rev-vdW-DF2 run on WReS2Te2 (P-6m2) finished: ΔEf = -0.18 eV/atom
LAK run on Ti2CS (P63/mmc) (remark: doubtful: it includes the strain energy of another functional's geometry) finished: ΔEf = -1.34 eV/atom
DFT (r2SCAN) run on AuAgTl6 (R-3m) (remark: doubtful: it includes the strain energy of another functional's geometry) finished: ΔEf = 0.10 eV/atom
DFT-PBE run on CoRu3Si8 (Pm-3m) finished: ΔEf = -0.30 eV/atom
MACE-MPA-0+D3(BJ) (machine-learned potential) run on NaAg2PS4 (P-42c) finished: ΔEf = -0.45 eV/atom
DFT-PBEsol run on NaInS2 (R-3m) finished: ΔEf = -0.93 eV/atom
PBE+D3(BJ) run on Mg2SbCl (R3m) finished: ΔEf = -0.72 eV/atom
MACE-MPA-0+D3(BJ) (machine-learned potential) run on MgZnO2 (Pmn21) finished: ΔEf = -2.21 eV/atom
DFT-PBE run on W3MoO12 (P4mm) finished: ΔEf = -2.13 eV/atom
DFT-PBE run on BaSrRu2O6 (Amm2) (remark: doubtful: it includes the strain energy of another functional's geometry) finished: ΔEf = -1.68 eV/atom
DFT (LDA) run on In2GaAs3 (P3m1) finished: ΔEf = -0.22 eV/atom
MACE-MPA-0 (machine-learned potential) run on ZrTaN2 (P-3m1) finished: ΔEf = -1.17 eV/atom
SevenNet-0 (machine-learned potential) run on Pb4S3Se (I4/mmm) finished: ΔEf = -0.55 eV/atom
DFT-PBEsol run on YCu2GaO4 (P-3m1) finished: ΔEf = -1.81 eV/atom
DFT-PBEsol run on sigma-Ta2Al (P42/mnm) (remark: doubtful: it includes the strain energy of another functional's geometry) finished: ΔEf = -0.23 eV/atom [expt.: formation enthalpy -34.2 kJ/mol (298 K, Knudsen effusion mass spectrometry)]
DFT-PBEsol run on IrCo3GeSi3 (R3) finished: ΔEf = -0.58 eV/atom